First-principles data

SnPb₃S₄ [P4/mmm, No. 123], (110) in-plane biaxial strain of +2.4%; PET-OMat-S (machine-learned potential); energy relative to the unstrained cell: 11.51 meV/atom; mean in-plane stress, positive in tension: 2.720 GPa
AlCoNi [F-43m, No. 216], (001) in-plane biaxial strain of -1.5%; PET-OMat-S (machine-learned potential); energy relative to the unstrained cell: 2.658 meV/atom; mean in-plane stress, positive in tension: -2.012 GPa
lead zirconate titanate 50/50 [Pmm2, No. 25], -0.75% uniaxial strain parallel to [100]; PBEsol; energy relative to the unstrained cell: 0.365 meV/atom; uniaxial stress, positive in tension: -1.120 GPa
WMo3S8 [P-6m2], -2% biaxial strain in the (0001) plane; PET-OMat-S+D3(BJ) (machine-learned potential); energy relative to the unstrained cell: 12.22 meV/atom; mean in-plane stress, positive in tension: -5.650 GPa
ordered Ge₀.₆₂₅Si₀.₃₇₅ [P3m1, No. 156], -1.2% uniaxial strain parallel to [0001]; PET-OMat-S (machine-learned potential); energy relative to the unstrained cell: 1.559 meV/atom; uniaxial stress, positive in tension: -1.827 GPa
SnZnMgO₄ [Imma, No. 74], (001) in-plane biaxial strain of +2.4%; SevenNet-l3i5 (machine-learned potential); energy relative to the unstrained cell: 5.541 meV/atom; mean in-plane stress, positive in tension: 3.006 GPa
ZrPCl [P3m1, No. 156], (0001) in-plane biaxial strain of -1.2%; LDA; energy relative to the unstrained cell: 2.685 meV/atom; mean in-plane stress, positive in tension: -1.662 GPa
pyrochlore Nb₂Pb₂O₇, (001) in-plane biaxial strain of -2.4%; PET-OMAD-S (machine-learned potential); energy relative to the unstrained cell: 12.01 meV/atom; mean in-plane stress, positive in tension: -5.934 GPa
Nb₂CO [R-3m, No. 166], uniaxial ε_[1-100] = +2%, ε_⊥ = 0; SevenNet-l3i5 (machine-learned potential); energy relative to the unstrained cell: 3.130 meV/atom; uniaxial stress, positive in tension: 4.058 GPa
CoPtPdZn [Pmm2], -2% biaxial strain in the (100) plane; PBEsol (remark: doubtful: it includes the strain energy of another functional's geometry); energy relative to the unstrained cell: -5.900 meV/atom
tetragonal BaTiO3 [P4mm], -1% uniaxial strain along [100]; rigid-ion Morse (force field) (remark: doubtful); energy relative to the unstrained cell: 0.546 meV/atom; uniaxial stress, positive in tension: -1.380 GPa
vanadium(IV) telluride, nanosheet, strained +2% along both in-plane axes; LDA (remark: doubtful); energy relative to the unstrained cell: 6.167 meV/atom
Sn₂GeSiO₈ [Cmm2, No. 35], -3% uniaxial strain parallel to [001]; SevenNet-0 (machine-learned potential); energy relative to the unstrained cell: 10.71 meV/atom; uniaxial stress, positive in tension: -10.95 GPa
BiSbTe₃ [R3m, No. 160], -0.75% uniaxial strain parallel to [11-20]; PET-MAD-S 1.6+D3(BJ) (machine-learned potential); energy relative to the unstrained cell: 0.200 meV/atom; uniaxial stress, positive in tension: -0.282 GPa
Y₂GeSiO₇ [Cm, No. 8], (010) in-plane biaxial strain of +1.5%; MACE-MPA-0 (machine-learned potential); energy relative to the unstrained cell: 3.784 meV/atom; mean in-plane stress, positive in tension: 2.899 GPa
AlGaO₃ [R3c, No. 161], (10-10) plane strained biaxially by +1.5%, remaining dimensions unchanged; PET-OMAD-S (machine-learned potential); energy relative to the unstrained cell: 6.522 meV/atom; mean in-plane stress, positive in tension: 7.309 GPa